compound & symmetry & case & theory & result \\
\hline
Hg₂ZnO₃ & Pc & - & r²SCAN+rVV10 & formation energy per atom -0.83 eV/atom \\
NaMnO₂ (sodium manganese(III) oxide) & C2/c & - & r2SCAN & E(lowest non-altermagnetic order) − E(lowest altermagnetic order) 0.1 meV per magnetic atom; average altermagnetic (AM) splitting of opposite-spin bands 0.104 eV; maximum altermagnetic spin splitting 0.27 eV \\
CaMg2I6 & P-31m & - & r2SCAN & density 4.27 g/cm^3; energy relative to the most stable decomposition products 55 meV/atom; cohesive energy Ec 2.84 eV/atom \\
MgCoAl & Imma & double counting: fixed, bands: r2scan, kelvin: 600 & r²SCAN+DMFT at 600 K with a fixed double counting, paramagnetic & DMFT gap in the paramagnetic phase 0.0 eV; largest long-lived local moment along one axis in paramagnetic DMFT 0.40 Bohr magnetons; largest single-axis instantaneous local moment from dynamical mean-field theory 1.34 Bohr magnetons \\